Simulation summary

InₓGa₁₋ₓN (x = 0.125)–In₀.₁₂₅Al₀.₁₂₅Ga₀.₇₅N heterointerface, coherently strained to (0001)-oriented GaN by HSE06 + SOC => electron barrier from the first layer into the second 0.147 eV, calculated first layer's gap 2.75 eV, calculated second layer's gap 2.93 eV